First-principles data

| crystal | symmetry | system | functional | remark | result |
|---|---|---|---|---|---|
| selenium (Se) | Pm-3m | R-3m symmetry prior to optimization | PBE+D3(BJ) | - | near-Fermi-level density of states (DOS, window half-width ≈ 0.2 eV) 0.477 states/eV per atom; mean Fermi velocity ⟨v_F⟩ 16.38 10⁵ m/s; ΔE relative to Pm-3m 0.00 meV atom⁻¹ |
| ReMoS6 | P4/m | - | RPBE+SOC | - | near-Fermi-level density of states (DOS, window half-width ≈ 0.2 eV) 0.357 states/eV per atom |
| corundum V2O3 | R-3c | -2% biaxial strain in the (10-10) plane | DFT (PBEsol) | doubtful | near-Fermi-level density of states (DOS, window half-width ≈ 0.2 eV) 0.358 states/eV per atom; spin polarization P close to the Fermi level 33.76 % |
| hcp lead | P63/mmc | - | DFT (PBE) | - | near-Fermi-level density of states (DOS, window half-width ≈ 0.2 eV) 0.563 states/eV per atom |